Computed values

Task: estimate the r2SCAN result for Fe2CoSnC [Cmmm].
Answer: Fe-site V_zz -8.55 ×10²¹ V/m², electric field gradient asymmetry η at the iron nucleus 0.24, Co-site V_zz -0.88 ×10²¹ V/m², electric field gradient asymmetry η at the cobalt nucleus 0.75, magnitude of e²qQ/h at the Co site 8.91 MHz and frequency of the uppermost Co NQR line 1.80 MHz

Q: What does HSE06 give for MnFeF4 [P2_1/c]?
A: The calculated E_g (direct) is 3.62 eV.